monoclinic Li2SnSe3 (#9) was studied in r2SCAN meta-GGA, where its calculated E_P at the smallest direct gap equals 1.73 eV.
Within r2SCAN meta-GGA, orthorhombic perovskite calcium manganite is found to have a calculated E_P at the smallest direct gap of 0.04 eV.
calcium oxide (CaO) (gap: G0W0, wavelength: 589, thickness: 500) was studied in r2SCAN meta-GGA, where its calculated E_P at the smallest direct gap equals 3.07 eV.
Within r2SCAN+rVV10, tetragonal KCuZnTe2 (#119) is found to have a calculated E_P at the smallest direct gap of 0.88 eV.
Within r2SCAN meta-GGA, MgMnTe2 (P-4m2) (gap: HSE06, wavelength: 589, thickness: 200) is found to have a calculated E_P at the smallest direct gap of 0.01 eV.
Within r2SCAN+U, tetragonal PtVO4 (#109) (gap: HSE06, wavelength: 589, thickness: 500) is found to have a calculated E_P at the smallest direct gap of 0.05 eV.
Within r2SCAN+rVV10, MgBeSn2As4 (I-4) is found to have a calculated E_P at the smallest direct gap of 6.03 eV.
orthorhombic ZnAlSbTe (#25) was studied in r2SCAN meta-GGA, where its calculated E_P at the smallest direct gap equals 0.00 eV.
Within r2SCAN meta-GGA, triclinic YZr4O9 (#1) is found to have a calculated E_P at the smallest direct gap of 0.06 eV.
Within r2SCAN+rVV10, stannite Cu2ZnSiTe4 (#121) is found to have a calculated E_P at the smallest direct gap of 2.93 eV.
tetragonal Ga2SiTe (#122) (gap: HSE06, wavelength: 2000, thickness: 500) was studied in r2SCAN meta-GGA, where its calculated E_P at the smallest direct gap equals 0.00 eV.
Within r2SCAN meta-GGA, β-hafnium molybdate (#15) (gap: HSE06, wavelength: 589, thickness: 500) is found to have a calculated E_P at the smallest direct gap of 0.13 eV.
In2Mo3O12 (Pbcn) (gap: HSE06, wavelength: 589, thickness: 500) was studied in r2SCAN meta-GGA, where its calculated E_P at the smallest direct gap equals 0.02 eV.
rhombohedral Ba2Mg(BO3)2 (#166) (gap: HSE06, wavelength: 420, thickness: 500) was studied in r2SCAN meta-GGA, where its calculated E_P at the smallest direct gap equals 0.00 eV.
Na4CdP2 (R-3m) was studied in r2SCAN meta-GGA, where its calculated E_P at the smallest direct gap equals 0.00 eV.
monoclinic NdCuTe2 (#14) was studied in r2SCAN meta-GGA (remark: 4f levels left out), where its calculated E_P at the smallest direct gap equals 0.90 eV.